Calculated properties

gaseous ScH2, name: scandium dihydride
functional: ωB97X-D3(BJ)
central atom–ligand distance d(Sc–H): 1.837 Å
∠H–Sc–H: 125 °

gaseous ScH, name: scandium monohydride
functional: ωB97X-D3(BJ)
remark: a ground state's spin is unsure
Sc–H distance: 1.787 Å